Calculated properties

Formula	Case	Method	Remark	Result
SiH2I2 adsorbed on Si-terminated PtSi(011) (axes b < a < c) precovered with 15.8 Si per nm²	1.58 nm² cell	rev-vdW-DF2	the search may have missed a lower arrangement of the layer	net Bader charge of the adsorbate 0.01 e; adsorption-induced work function change -0.20 eV; highest-frequency harmonic mode of the adsorbate 2188 cm⁻¹
H2O on the (0001) surface of ruthenium precovered with 6.9 CH3 species per nm²	1.02 nm² cell	rev-vdW-DF2	-	net Bader charge of the adsorbate 0.02 e; adsorption-induced work function change -0.05 eV; highest-frequency harmonic mode of the adsorbate 3623 cm⁻¹
TaCp(NH) adsorbed on N-terminated ε-TaN(10-11)	-	rev-vdW-DF2	-	net Bader charge of the adsorbate -0.10 e; ΔΦ upon adsorption (1 adsorbate per 1.12 nm²) -0.58 eV; highest-frequency harmonic mode of the adsorbate 3244 cm⁻¹
Al(iPr-amd)I adsorbed on Al/Cu-terminated η2-CuAl(001) (axes b < c < a)	iPr-amd: N,N'-diisopropylacetamidinate	rev-vdW-DF2	-	net Bader charge of the adsorbate -1.12 e; ΔΦ upon adsorption (1 adsorbate per 1.48 nm²) -0.26 eV; highest-frequency harmonic mode of the adsorbate 3041 cm⁻¹
W(NtBu)2(NMe2)2 adsorbed on fluorinated rutile TiO2(110), with 5.2 terminal F and 5.2 bridging F per nm²	coverage 0.65 per nm², intact	r2SCAN+rVV10	the gap nearly closes, so it's sensitive to the cell and method; the surface is metastable, as it has a lower form	net Bader charge of the adsorbate 1.48 e; VL shift upon adsorption -2.55 eV; unsigned net spin moment of the adsorbate by Hirshfeld population analysis 1.60 μB
SiF4 on C-type (bixbyite) Y2O3(111) after fluorination to 3.1 bridging F per square nanometre	coverage 0.52 per nm², intact	r2SCAN+rVV10	-	net Bader charge of the adsorbate -0.08 e; VL shift upon adsorption 0.50 eV
BCl3 adsorbed on the clean Re(0001) surface	coverage 0.95 per nm², intact	r2SCAN+rVV10	at best metastable, as a reacted form is lower in r2SCAN+rVV10	net Bader charge of the adsorbate -0.75 e; work function change upon adsorption -0.33 eV
(CH3)3CNH2 on the (110) surface of molybdenum precovered with 10.7 CO species per nm²	1.12 nm² cell	rev-vdW-DF2	-	net Bader charge of the adsorbate 0.28 e; adsorption-induced work function change -0.82 eV; highest-frequency harmonic mode of the adsorbate 3499 cm⁻¹
I adsorbed on the Co/Si-terminated (100) surface of CoSi with 8.5 preadsorbed Cl atoms per nm²	1.17 nm² cell	rev-vdW-DF2	the surface itself rearranges; the layer rearranges into a higher form than its reference, and a lower one may exist	net Bader charge of the adsorbate -0.07 e; adsorption-induced work function change -0.08 eV; highest-frequency harmonic mode of the adsorbate 122 cm⁻¹
SiH3N(CH3)2 on silicon-terminated tetragonal MoSi2(112) with a pre-existing N(CH3)2 coverage of 4.0 per nm²	1.24 nm² cell	rev-vdW-DF2	-	net Bader charge of the adsorbate 0.00 e; adsorption-induced work function change -0.11 eV; highest-frequency harmonic mode of the adsorbate 3003 cm⁻¹
AlCl3 on the (111) surface of iridium precovered with 4.8 AlCl species per nm²	1.03 nm² cell	rev-vdW-DF2	an adsorbed state may be short-lived	net Bader charge of the adsorbate 0.05 e; adsorption-induced work function change 0.45 eV; highest-frequency harmonic mode of the adsorbate 471 cm⁻¹
RhCl(CO)2 on MnP-type RhSi(011) (axes b < a < c), Si termination, precovered with 7.6 I per nm²	1.58 nm² cell	rev-vdW-DF2	-	net Bader charge of the adsorbate -0.18 e; adsorption-induced work function change 0.28 eV; highest-frequency harmonic mode of the adsorbate 2059 cm⁻¹